{"formula": "dissociative (e,2e) reaction of gas-phase MoH2F leading to neutral MoH2 and the F⁺ ion", "xc": "CCSD(T)//ωB97X-D3(BJ)", "remark": "not checked against measurements", "thermochemical threshold energy at 0 K [eV]": 22.51}
{"formula": "the gas-phase ion-pair formation e⁻ + CF3CF2CH3 → CH3CFCF3⁺ + F⁻ + e⁻", "case": "parent molecule: 1,1,1,2,2-pentafluoropropane", "xc": "CCSD(T)//ωB97X-D3(BJ)", "remark": "not checked against measurements", "thermochemical threshold energy at 0 K [eV]": 10.33}
{"formula": "the gas-phase dissociative electron attachment e⁻ + AlI2 → AlI + I⁻", "xc": "PBE0-D3(BJ)//ωB97X-D3(BJ)", "remark": "not checked against measurements", "thermochemical threshold energy at 0 K [eV]": -1.12}
{"formula": "dissociative electron capture by gaseous AlOI to give AlI⁻ and atomic oxygen", "xc": "ωB97M-V//ωB97X-D3(BJ)", "remark": "not checked against measurements", "thermochemical threshold energy at 0 K [eV]": 3.93}
{"formula": "dissociative (e, 2e) ionisation of an isolated Cu(allyl) molecule into allyl⁺ and atomic copper", "xc": "B2GP-PLYP-D3(BJ)//ωB97X-D3(BJ)", "remark": "not checked against measurements", "thermochemical threshold energy at 0 K [eV]": 9.82}
{"formula": "gas-phase dissociative ionization e⁻ + Sn(OH)(OiPr) → Sn(OiPr) + OH⁺ + 2 e⁻", "xc": "CCSD(T)//ωB97X-D3(BJ)", "remark": "not checked against measurements", "thermochemical threshold energy at 0 K [eV]": 17.07}
{"formula": "the gas-phase ion-pair formation e⁻ + CHFClBr → CHFBr⁺ + Cl⁻ + e⁻", "xc": "PBE0-D3(BJ)//ωB97X-D3(BJ)", "remark": "not checked against measurements", "thermochemical threshold energy at 0 K [eV]": 8.24}
{"formula": "dissociative electron capture by gaseous ZrHF2 to give ZrHF⁻ and atomic fluorine", "xc": "B2GP-PLYP-D3(BJ)//ωB97X-D3(BJ)", "remark": "not checked against measurements; spin-contaminated", "thermochemical threshold energy at 0 K [eV]": 6.23}
{"formula": "the gas-phase dissociative electron attachment e⁻ + AlF3 → AlF2 + F⁻", "xc": "r2SCAN-D4//ωB97X-D3(BJ)", "remark": "not checked against measurements", "thermochemical threshold energy at 0 K [eV]": 3.20}
{"formula": "the gas-phase dissociative ionization e⁻ + GaH(AsH3) → Ga(AsH3)⁺ + H + 2 e⁻", "xc": "r2SCAN-D4//ωB97X-D3(BJ)", "remark": "not checked against measurements", "thermochemical threshold energy at 0 K [eV]": 8.30}
{"formula": "the gas-phase dissociative ionization e⁻ + Ru(CO)2(N2) → Ru(CO)2⁺ + N2 + 2 e⁻", "xc": "r2SCAN-D4//ωB97X-D3(BJ)", "remark": "not checked against measurements", "thermochemical threshold energy at 0 K [eV]": 8.60}
{"formula": "gas-phase dissociative ionization e⁻ + PhNMe2 → C8H10N⁺ (SMILES [CH2]N(C)c1ccccc1) + H + 2 e⁻", "case": "parent molecule: N,N-dimethylaniline", "xc": "r2SCAN-D4//ωB97X-D3(BJ)", "thermochemical threshold energy at 0 K [eV]": 9.41}
{"formula": "the gas-phase dissociative electron attachment e⁻ + RhO(OH) → RhO⁻ + OH", "xc": "PBE0-D3(BJ)//ωB97X-D3(BJ)", "remark": "not checked against measurements", "thermochemical threshold energy at 0 K [eV]": 1.72}
{"formula": "gas-phase DEA channel In(O2CH)3 + e⁻ → In(O2CH)2 + O2CH⁻", "xc": "ωB97M-V//ωB97X-D3(BJ)", "remark": "not checked against measurements", "thermochemical threshold energy at 0 K [eV]": 0.72}
{"formula": "gas-phase DEA reaction RhBr(CO) + e⁻ → Rh(CO) + Br⁻", "xc": "r2SCAN-D4//ωB97X-D3(BJ)", "remark": "not checked against measurements", "thermochemical threshold energy at 0 K [eV]": -0.31}
{"formula": "dissociative electron capture by gaseous In(O)H to give InO⁻ and atomic hydrogen", "xc": "r2SCAN-D4//ωB97X-D3(BJ)", "remark": "not checked against measurements", "thermochemical threshold energy at 0 K [eV]": 0.29}
{"formula": "dissociative (e,2e) reaction of gas-phase SnCl(NH2) leading to neutral Sn(NH2) and the Cl⁺ ion", "xc": "CCSD(T)//ωB97X-D3(BJ)", "remark": "not checked against measurements", "thermochemical threshold energy at 0 K [eV]": 16.97}
{"formula": "the gas-phase dissociative ionization e⁻ + NbCl5(PH3) → NbCl5⁺ + PH3 + 2 e⁻", "xc": "PBE0-D3(BJ)//ωB97X-D3(BJ)", "remark": "not checked against measurements", "thermochemical threshold energy at 0 K [eV]": 10.67}
{"formula": "the gas-phase dissociative ionization e⁻ + AlH2(iBu) → AlH(iBu) + H⁺ + 2 e⁻", "xc": "PBE0-D3(BJ)//ωB97X-D3(BJ)", "remark": "not checked against measurements", "thermochemical threshold energy at 0 K [eV]": 17.00}
{"formula": "gas-phase dissociative electron attachment e⁻ + SnH2(PMe3) → SnH2⁻ + PMe3", "xc": "CCSD(T)//ωB97X-D3(BJ)", "remark": "not checked against measurements", "thermochemical threshold energy at 0 K [eV]": -0.02}
{"formula": "gas-phase formation of the bare As⁺ ion via e⁻ + As(SiH3) → As⁺ + SiH3 + 2e⁻", "xc": "r2SCAN-D4//ωB97X-D3(BJ)", "remark": "not checked against measurements; an atom's spin-orbit lowering may be too small", "thermochemical threshold energy at 0 K [eV]": 12.41}
{"formula": "the gas-phase dissociative electron attachment e⁻ + NbFCl3 → NbFCl2 + Cl⁻", "xc": "PBE0-D3(BJ)//ωB97X-D3(BJ)", "remark": "not checked against measurements", "thermochemical threshold energy at 0 K [eV]": 0.53}
{"formula": "gas-phase dissociative ionization e⁻ + mmp → CH3OCH2C(CH3)2 + O⁺ + 2 e⁻", "case": "parent molecule: 1-methoxy-2-methyl-2-propoxyl radical", "xc": "B2GP-PLYP-D3(BJ)//ωB97X-D3(BJ)", "remark": "not checked against measurements", "thermochemical threshold energy at 0 K [eV]": 17.47}
{"formula": "gas-phase DEA channel TiCl(NH2) + e⁻ → TiCl + NH2⁻", "xc": "r2SCAN-D4//ωB97X-D3(BJ)", "remark": "not checked against measurements", "thermochemical threshold energy at 0 K [eV]": 3.40}